crystal & symmetry & theory & magnetic moment [μB per atom] \\
\hline
tin niobium fluoride SnNbF$_{6}$ & I4/m, No. 87 & r²SCAN+rVV10 & 0.0 \\